DFT results

amorphous In-Ga-O with In:Ga = 1:1, O atom (bonded to 1 In and 2 Ga; 3.70 Å from the defect) at interstitial H (charge +1; as a hydroxyl; nearest metals In at 2.7 Å, In at 2.7 Å, In at 2.9 Å, Ga at 2.9 Å and In at 3.0 Å); r²SCAN (remark: not checked against measurements; a learned potential made the glass; without the cell's charged background, about 0.2 eV higher per unit of positive charge; with the core hole its sign may differ); initial-state contribution to the O 1s binding energy shift from the average over O atoms in the defect-free film: 0.41 eV; O 1s BE shift (initial state only, same atom, defective minus pristine): 0.00 eV
adsorbate-free Mo (110) facet, O atom (bonded to H and C, and to Mo of the surface) of intact adsorbed MeOH, adsorbed at a surface density of 0.89 × 10¹⁴ per cm²; r2SCAN on r2SCAN+rVV10 geometries (remark: at best metastable, as a reacted form is lower); atoms-in-molecules (AIM) charge on O in the ground state: -1.25 e; atoms-in-molecules (AIM) charge on O with the core vacancy present and its charge counted: -0.95 e; increase in the adsorbate's Bader electron population with the core hole (an overestimate of the charge transfer): 0.51
diamond cubic Si in Fd-3m, S on Si's site next to interstitial H, net spin 0 μB at charge +1 and 1 μB at charge 0; DD-r2SCAN (remark: depends on the cell's size; such values missed their lab check); free-to-bound emission linewidth at 0 K (electron capture in charge state +1): 0.06 eV; emission linewidth at 0 K for hole capture by the 0 charge state: 0.08 eV
polar orthorhombic (Pca21) ZrO₂ with Ba on 3.12% of the cation sites and compensating vacancies on 1.56% of the O sites, +1% biaxially strained (001) film, disorder represented by a single Zr₃₁BaO₆₃ SQS, concerted polarization flip along the tetragonal pathway; LDA (remark: not checked against measurements; the tetragonal structure is no minimum here, so the path may pass by others); polarization reversal barrier: 46.4 meV per formula unit; energy of the switched state relative to the initial state, with the dopant sites unchanged: 39.2 meV per formula unit; ½ΔP on switching, c-axis component: 46.7 μC/cm²